First-principles data

monoclinic Mn5NiCl12 (C2/m, monoclinic) was studied in r2SCAN+U+rVV10, where its nearest-neighbour Ni–Cl distance equals 2.43 Å and its nearest-neighbour Mn–Cl distance equals 2.53 Å.

monoclinic Ba4Te3F2 (C2/m, monoclinic) was studied in r2SCAN+rVV10, where its nearest-neighbour Ba–F distance equals 2.65 Å and its nearest-neighbour Ba–Te distance equals 3.35 Å.

orthorhombic Ir3Y3Si2 (Pnma, orthorhombic) was studied in r2SCAN meta-GGA, where its nearest-neighbour Ir–Si distance equals 2.37 Å, its nearest-neighbour Y–Ir distance equals 2.82 Å and its nearest-neighbour Y–Si distance equals 2.95 Å.

Within r2SCAN meta-GGA, hexagonal InScO3 (P63/mmc, hexagonal) is found to have a nearest-neighbour Sc–O distance of 1.98 Å and a nearest-neighbour In–O distance of 2.23 Å.

Within r2SCAN meta-GGA, YGa2Al (P4/mmm) is found to have a nearest-neighbour Ga–Al distance of 2.99 Å and a nearest-neighbour Y–Ga distance of 2.99 Å.

monoclinic C20H18O2 (P21/c, monoclinic) was studied in r2SCAN+rVV10, where its nearest-neighbour C–H distance equals 1.08 Å, its nearest-neighbour C–O distance equals 1.36 Å and its shortest C–C bond length equals 1.39 Å.

LuHI (R-3m) was studied in r2SCAN+rVV10, where its nearest-neighbour Lu–H distance equals 2.11 Å and its nearest-neighbour Lu–I distance equals 3.02 Å.

Within r2SCAN meta-GGA, monoclinic HgCuH2F6 (P21/c, monoclinic) is found to have a nearest-neighbour H–F distance of 1.04 Å, a nearest-neighbour Cu–F distance of 1.91 Å and a nearest-neighbour Hg–F distance of 2.12 Å.

monoclinic AmNaRb2Cl6 (C2/m, monoclinic) was studied in r2SCAN+rVV10, where its nearest-neighbour Am–Cl distance equals 2.69 Å, its nearest-neighbour Na–Cl distance equals 2.72 Å and its nearest-neighbour Rb–Cl distance equals 3.25 Å.

Cs2LiCr(CN)6 (Fm-3m) was studied in r2SCAN meta-GGA, where its nearest-neighbour C–N distance equals 1.16 Å, its nearest-neighbour Cr–C distance equals 2.04 Å, its nearest-neighbour Li–N distance equals 2.18 Å and its nearest-neighbour Cs–N distance equals 3.84 Å.

monoclinic TiLuO3 (Cc, monoclinic) was studied in r2SCAN+U, where its nearest-neighbour Ti–O distance equals 1.93 Å and its nearest-neighbour Lu–O distance equals 2.19 Å.

orthorhombic Sr4SbS2 (Cmcm, orthorhombic) was studied in r2SCAN+rVV10, where its nearest-neighbour Sr–S distance equals 2.91 Å and its nearest-neighbour Sr–Sb distance equals 3.29 Å.

monoclinic C16H10AuN6NaS6 (P21/c, monoclinic) was studied in r2SCAN+rVV10, where its nearest-neighbour C–H distance equals 1.08 Å, its nearest-neighbour C–N distance equals 1.15 Å, its shortest C–C bond length equals 1.38 Å, its nearest-neighbour N–S distance equals 1.61 Å, its nearest-neighbour C–S distance equals 1.75 Å and its nearest-neighbour Au–S distance equals 2.32 Å.

Within r2SCAN meta-GGA, cubic Co4FeTi (F-43m, cubic) is found to have a shortest Co–Co bond length of 2.33 Å, a nearest-neighbour Fe–Co distance of 2.74 Å and a nearest-neighbour Ti–Co distance of 2.74 Å.

Within r2SCAN meta-GGA, tetragonal PdTi4Si (P4/mcc, tetragonal) is found to have a shortest Pd–Pd bond length of 2.55 Å, a shortest Si–Si bond length of 2.55 Å and a nearest-neighbour Ti–Si distance of 2.62 Å.

Within r2SCAN+U, monoclinic Co7Te4O12Br6 (C2/c, monoclinic) is found to have a nearest-neighbour Te–O distance of 1.86 Å, a nearest-neighbour Co–O distance of 1.96 Å and a nearest-neighbour Co–Br distance of 2.55 Å.

Within r2SCAN meta-GGA, hexagonal La2Si (P-62m, hexagonal) is found to have a nearest-neighbour La–Si distance of 3.10 Å.

Within r2SCAN meta-GGA, monoclinic LaAm4O10B3 (Cm, monoclinic) is found to have a nearest-neighbour B–O distance of 1.38 Å, a nearest-neighbour La–O distance of 2.36 Å and a nearest-neighbour Am–O distance of 2.42 Å.

Within r2SCAN meta-GGA, rhombohedral InLiSe2 (R-3m, rhombohedral) is found to have a nearest-neighbour In–Se distance of 2.76 Å and a nearest-neighbour Li–Se distance of 2.82 Å.

Within r2SCAN meta-GGA, orthorhombic CoCrH (Pmma, orthorhombic) is found to have a nearest-neighbour Co–H distance of 1.83 Å and a nearest-neighbour Cr–H distance of 1.91 Å.

NiPt (Cmcm) was studied in r2SCAN meta-GGA, where its shortest Ni–Ni bond length equals 2.47 Å and its nearest-neighbour Ni–Pt distance equals 2.54 Å.

hexagonal Ni2CaH6 (P6/mmm, hexagonal) was studied in r2SCAN meta-GGA, where its nearest-neighbour Ni–H distance equals 1.61 Å and its nearest-neighbour Ca–H distance equals 2.48 Å.

tetragonal SnPt5Sb (P4/mmm, tetragonal) was studied in r2SCAN meta-GGA, where its nearest-neighbour Pt–Sb distance equals 2.69 Å and its nearest-neighbour Pt–Sn distance equals 2.84 Å.

Within r2SCAN+rVV10, tetragonal GaYPbCl6 (P42nm, tetragonal) is found to have a nearest-neighbour Y–Cl distance of 2.64 Å, a nearest-neighbour Pb–Cl distance of 2.88 Å and a nearest-neighbour Ga–Cl distance of 2.92 Å.